Computed values

SiH2CH3 on the Si-terminated (10-12) surface of NbSi2 precovered with 9.1 Cl/nm² (slab area 1.53 × 10⁻¹⁴ cm² per cell) was studied in RPBE//rev-vdW-DF2 (remark: the same calculation in rev-vdW-DF2 missed its lab check on clean surfaces; the surface itself rearranges; the layer rearranges into a higher form than its reference, and a lower one may exist; the layer has a lower arrangement that the search missed; the search may have missed a lower arrangement of the layer; may include a further rebuilding of the surface), where its ΔE_f (vs. CH4(g), SiH4(g), H2(g)) equals 1.20 eV and its adsorption energy difference from the bare surface (positive if weaker) equals 1.28 eV.